With r2SCAN+rVV10, we obtain for the reaction N-Hf(NMe2)3* + NH3 + NH3 → N-Hf(NH2)(NMe2)2* + HNMe2 + NH3 (co-reactant's ligand exchange; following N-H* + Hf(NMe2)4 → N-Hf(NMe2)3* + HNMe2; the grafted Hf is bonded to one NH and one NH2 of the surface) on β-Si3N4(0001) surface with 6.0 NH2/nm² and 6.0 NH/nm² (lateral cell area of 1.50 nm²) a distance between H and N at the transition state, the shorter of two bonds the reaction forms of 1.17 angstrom, a TS bond distance H-N, longer of the two bonds formed in the reaction of 1.36 angstrom, a TS distance between the Hf and N atoms that become bonded of 2.28 angstrom, a TS bond length of the shorter of the two N–H bonds that are cleaved of 1.24 angstrom, a R(N-H) in the transition-state geometry, longer of the two bonds broken of 1.45 angstrom and a TS bond length of the Hf–N bond that is cleaved of 2.26 angstrom.
With r2SCAN+rVV10, we obtain for Zr(NEtMe)4 adsorbed on bare bixbyite In2O3(111) (molecular adsorption, coverage 0.56 nm⁻²) a surface preparation energy (distortion to the adsorption geometry) of 0.56 eV, an energy cost of distorting the adsorbate from its free geometry to its adsorbed geometry of 1.47 eV, an interaction energy between the distorted adsorbate and distorted surface of -5.34 eV and a dispersion component of the adsorption energy from the nonlocal correlation functional of -1.25 eV.
Calculations on the sublimation Cd2(S2CNEt2)4(s) → Cd2(S2CNEt2)4(g) (molecular solid, space group: P21/c, formula units per primitive cell: 2) with rev-vdW-DF2 (remark: this method missed its lab check on differences between like compounds; this functional's sublimation energies depend on the pseudopotentials) yield a static sublimation energy without vibrational contributions of 253.5 kJ mol⁻¹, a molar sublimation enthalpy Δ_subH_m(298 K) of 250.0 kJ mol⁻¹, a ΔE (crystal → unrelaxed gas-phase molecules) of 268.9 kJ mol⁻¹ and a negative of the intramolecular strain energy in the crystal of -15.4 kJ mol⁻¹.
Calculations on AuAl (P21/m) (exact stoichiometry, axes chosen so that β = 92°) with PBEsol + transition-state theory with r2SCAN vibrations (remark: the same calculation in r2SCAN missed its lab check on diffusion in compounds; a lower path may exist) yield a Arrhenius activation energy at 300 °C of the net-transport (not tracer) diffusivity of Al (across (100)) of 1.87 eV, a log10 of the net-transport (not tracer) diffusivity of Al in cm²/s at 100 °C (across (100)) of -26.0, a log10 of the net-transport (not tracer) diffusivity of Al in cm²/s at 300 °C (across (100)) of -17.1 and a log10 of the net-transport (not tracer) diffusivity of Al in cm²/s at 400 °C (across (100)) of -14.7.